{"compound": "RuIn₃", "space_group": "Pnma", "method": "DFT (r2SCAN)", "unit cell dimension a [angstrom]": 7.336, "lattice constant b [angstrom]": 8.521, "lattice parameter c [angstrom]": 5.297, "crystal density [g/cm3]": 8.936, "average distance from each atom to its closest neighbor [angstrom]": 2.725, "shortest interatomic distance d_min [angstrom]": 2.708}
{"compound": "Mn₂GaGe", "space_group": "I4mm", "method": "DFT (r2SCAN)", "unit cell dimension a [angstrom]": 2.861, "lattice parameter c [angstrom]": 15.46, "crystal density [g/cm3]": 6.617, "average distance from each atom to its closest neighbor [angstrom]": 2.573, "shortest interatomic distance d_min [angstrom]": 2.507}
{"compound": "Gd2Ti2O7", "space_group": "Fd-3m", "system": "Hf substituting for Gd, 1 in 8", "method": "DFT (PBEsol)", "unit cell dimension a [angstrom]": 10.13, "average distance from the dopant site to its 2 nearest neighbors [angstrom]": 2.047, "ΔV/V (per-atom volumes) [%]": 0.077}
{"compound": "In2Ga4BP7", "space_group": "Cm", "system": "Pb substituting for In (site 2 of 2), 1 in 4", "method": "DFT (r2SCAN)", "unit cell dimension a [angstrom]": 27.86, "lattice constant b [angstrom]": 3.836, "lattice parameter c [angstrom]": 5.492, "average distance from the dopant site to its 4 nearest neighbors [angstrom]": 2.654, "ΔV/V (per-atom volumes) [%]": 1.340}
{"compound": "Nb₈Fe₂PdSb₄", "space_group": "C2", "system": "molybdenum incorporated on the niobium sublattice, site fraction 1/16", "method": "DFT (r2SCAN)", "unit cell dimension a [angstrom]": 11.66, "lattice constant b [angstrom]": 10.55, "lattice parameter c [angstrom]": 4.911, "ΔV/V (per-atom volumes) [%]": -0.558}
{"compound": "CdCo2F6", "space_group": "P-31m", "method": "DFT (r2SCAN)", "unit cell dimension a [angstrom]": 5.299, "lattice parameter c [angstrom]": 4.706}
{"compound": "ordered AgTe₀.₅S₀.₅", "space_group": "P1", "method": "DFT (PBEsol)", "unit cell dimension a [angstrom]": 5.878, "lattice constant b [angstrom]": 6.091, "lattice parameter c [angstrom]": 6.153}
{"compound": "Ti₂Ru₃Sb₂", "space_group": "R3m", "method": "DFT (r2SCAN)", "unit cell dimension a [angstrom]": 4.375, "lattice parameter c [angstrom]": 21.27}
{"compound": "hexagonal Ta₂N", "space_group": "P3̄1m", "method": "DFT (r2SCAN)", "unit cell dimension a [angstrom]": 5.288, "lattice parameter c [angstrom]": 4.936, "expt.": "a = 5.285, c = 4.919 Å (β)"}
{"compound": "ordered MoS₀.₅Se₁.₂₅Te₀.₂₅", "space_group": "Pm", "system": "niobium incorporated on the molybdenum sublattice (next to 2 S, 3 Se and 1 Te), site fraction 1/16", "method": "r2SCAN+D3(BJ)", "unit cell dimension a [angstrom]": 5.728, "lattice constant b [angstrom]": 3.311, "lattice parameter c [angstrom]": 12.96, "average distance from the dopant site to its 6 nearest neighbors [angstrom]": 2.559, "ΔV/V (per-atom volumes) [%]": 0.025}
{"compound": "RhZn₂Ga", "space_group": "P4/mmm", "method": "DFT (r2SCAN)", "unit cell dimension a [angstrom]": 3.751, "lattice parameter c [angstrom]": 3.901}
{"compound": "Sc₆P₂S₃O", "space_group": "P1̄", "method": "DFT (r2SCAN)", "unit cell dimension a [angstrom]": 3.628, "lattice constant b [angstrom]": 7.299, "lattice parameter c [angstrom]": 8.166}
{"compound": "ordered In₀.₆Al₀.₄As₀.₄Sb₀.₆", "space_group": "R3m", "system": "tin incorporated on the antimony sublattice (site 1 of 3), doped with 11.1% tin", "method": "DFT (r2SCAN)", "unit cell dimension a [angstrom]": 4.369, "lattice parameter c [angstrom]": 54.45, "average distance from the dopant site to its 4 nearest neighbors [angstrom]": 2.741, "ΔV/V (per-atom volumes) [%]": -0.411}
{"compound": "ordered Sc₀.₇₅Ga₀.₂₅N", "space_group": "Cmmm", "method": "DFT (r2SCAN)", "unit cell dimension a [angstrom]": 6.233, "lattice constant b [angstrom]": 8.995, "lattice parameter c [angstrom]": 3.143}
{"compound": "Ga₂AlP₂As", "space_group": "Fmmm", "method": "DFT (r2SCAN)", "unit cell dimension a [angstrom]": 5.163, "lattice constant b [angstrom]": 5.176, "lattice parameter c [angstrom]": 15.48, "crystal density [g/cm3]": 4.871, "average distance from each atom to its closest neighbor [angstrom]": 2.539, "average bond length from As to its 6 closest atoms [angstrom]": 2.615}
{"compound": "zinc-blende InAs", "space_group": "F-43m", "method": "DFT (r2SCAN)", "unit cell dimension a [angstrom]": 6.109, "expt.": "a = 6.058 Å (zincblende, 300 K)"}